Calculated properties

Task: estimate the HSE06 + SOC result for Cu2HgSiTe3S [Cm].
Answer: conductivity-to-relaxation-time ratio (undoped, most conductive direction, 600 K) 0.0041 ×10¹⁸ per Ω m s, conductivity-to-relaxation-time ratio (undoped, most conductive direction, 900 K) 0.077 ×10¹⁸ per Ω m s, second-largest eigenvalue of the σ/τ tensor at zero doping and 600 K 0.0027 ×10¹⁸ per Ω m s, second-largest eigenvalue of the σ/τ tensor at zero doping and 900 K 0.054 ×10¹⁸ per Ω m s, smallest eigenvalue of the σ/τ tensor at zero doping and 600 K 0.0019 ×10¹⁸ per Ω m s and smallest eigenvalue of the σ/τ tensor at zero doping and 900 K 0.038 ×10¹⁸ per Ω m s